First-principles data

TlHgCl in P4/nmm by r²SCAN => volume 30.2 A^3/atom